DFT results

r2SCAN gives AcIO8Tc2 in P-3m1 an energy separation between the two highest valence bands of 0.00 eV.
r2SCAN+rVV10 predicts that LaTe3Y in Pnma has an energy separation between the two highest valence bands of 0.00 eV.